near-interface C adatom dangling bond over second-layer C, 3 × Si back bonds, SiO$_2$ on polar 4H-SiC (0.5 Å into the amorphous SiO2 from interface 1, the Si face, (0001), of 4H-SiC against SiO2, total charge 0, reaction: among the atoms of C• + H2O, a step that breaks Si-C and O-H and forms C-H) was studied in hybrid DFT (HSE06) (remark: one path at one site in one model; a more direct path may be much lower; the start is hardly a minimum; not checked against measurements), where its forward energy barrier equals 0.01 eV.
An O atom (bonded to 2 In and 2 Zn; 3.41 Å from the defect) at an O vacancy (charge 0; the missing O was bonded to 3 In and 1 Zn; nearest metals In at 2.0 Å, In at 2.1 Å, In at 2.5 Å, Zn at 2.8 Å and In at 3.0 Å) in amorphous indium-zinc oxide (2:1 In:Zn) was studied in DFT (r2SCAN) (remark: such values missed their lab check; a learned potential made the glass; it may ionize in a larger cell; the sign means little, as η is near 1), where its nuclear quadrupole coupling constant C_Q of ¹⁷O equals -2.45 MHz and its EFG asymmetry parameter η equals 0.90.
Argon hopping between interstitial positions in Al (space group Fm$\bar{3}$m) (host Al pushed off its site and replaced by Ar in the relaxed initial state) was studied in r²SCAN + harmonic transition-state theory (remark: not checked against measurements; the small cell strains the interstitial, raising its energy; the small cell strains the saddle, raising its energy; most of the impurity would be trapped at vacancies, so a measured diffusivity would be lower; reaching this path from the most stable site may cost more), where its log₁₀ D (D in m²/s) at 100 °C equals -16.6, its log₁₀ D (D in m²/s) at 400 °C equals -12.3, its log₁₀ D (D in m²/s) at 800 °C equals -10.3, its Arrhenius activation energy E$_a$ of diffusion at 400 °C equals 0.71 eV and its common logarithm of the diffusion frequency factor D₀ in m²/s at 400 °C equals -7.0.
Lu-doped wurtzite GaN with Lu on 33.3% of cation sites (biaxially strained (0%) (0001) film, single Ga$_{32}$Lu$_{16}$N$_{48}$ SQS, coherent polarization reversal through the layered hexagonal phase) was studied in DFT-PBEsol (remark: not checked against measurements), where its polarisation switching barrier equals 323.5 meV per formula unit, its energy difference between the reversed and initial states at fixed dopant positions equals 1.4 meV per formula unit and its c-axis spontaneous polarization, half the polarization change on switching equals 111.7 μC cm⁻².
Within r²SCAN-D4/SMD//B3LYP-D4 with no outer waters and a literature proton hydration energy, the aqueous half-reaction [TiOF(H2O)4]⁺ + e⁻ ⇌ [TiF(OH)2(H2O)3] (remark: the same calculation in ωB97M-V/SMD missed its lab check; the method's mean absolute error on like measurements is 0.26 V) is found to have an E⁰ vs. standard hydrogen electrode of -0.87 V.
the second intermediate in the aqueous cleavage of the Si-O bond of Si(OH)3-OSi(NH2)3 (a cluster model of silicon oxynitride) by water (helped by H3PO4) (3 further explicit waters, etchant at 1 mol/L, associative path; at this point: adduct) was studied in B3LYP-D4/C-PCM, where its Si–O distance to the leaving group equals 1.985 Å.
One impact of a neutral 25 eV Ar atom on monoclinic HfO$_2$($\bar{1}$11) hydroxylated with 2.3 nm⁻² terminal and 2.3 nm⁻² bridging OH, then with 3.1 nm⁻² of the OH exchanged for Cl (perpendicular impact, aimed 0.33 Å laterally from a Hf atom 1.4 Å beneath the top and 1.66 Å from an O atom 0.9 Å beneath the top, 0 K slab, at the instant of greatest force on the projectile) was studied in DFT (r2SCAN) (remark: not checked against measurements; one trajectory, not a mean), where its potential energy change ΔE$_{pot}$ from the resting slab and far-off projectile equals 20.58 eV.
Within HISS, an O-vacancy defect near the SiO$_2$/Si$_{0.25}$Ge$_{0.75}$(001) interface, Si$_{0.25}$Ge$_{0.75}$ strain-free (0.4 Å into the Si0.25Ge0.75 from interface 2, at a site bonded to 2 Si, Fermi level at the VBM of Si0.25Ge0.75, against O2 molecules) (remark: one site in one model; not checked against measurements) is found to have a formation energy, charge state 0 of 4.85 eV.